Calculated properties

compound  symmetry  system  method  remark  substitution energy E_sub [eV]
Sc3Cu2Zn3  P-62m  point defect Al_Zn, 1-in-9 replacement  MACE-MPA-0 (machine-learned potential)  -  -0.30
SnSi3CGe3  Pm  point defect P_Ge (site 3 of 6), 1-in-12 replacement  PET-OMAD-S (machine-learned potential)  -  -0.19
ZrMn2Pd9  P4/mmm  point defect Zn_Pd (site 4 of 4), 1-in-18 replacement  DFT (PBEsol)  -  -0.33
CoPt3  Pm-3m  substitutional vanadium on the cobalt site, 1-in-8 replacement  HSE06 hybrid DFT  doubtful  -1.25
Sr3In11  C2/m  point defect K_Sr (12-fold site), 1-in-6 replacement  MACE-MPA-0 (machine-learned potential)  -  0.92
BN  F-43m  Hg substituting for B, 1 in 27  PBEsol+D3  doubtful: it includes the strain energy of another functional's geometry  13.78
InGa2Al3Sb6  Pm  point defect Tl_Ga (site 1 of 2), 1-in-8 replacement  DFT (PBEsol)  -  0.68
hexagonal BaFeO3  -  point defect Ta_Fe (site 2 of 2), 1-in-6 replacement  r2SCAN meta-GGA  doubtful: it includes the strain energy of another functional's geometry  -6.29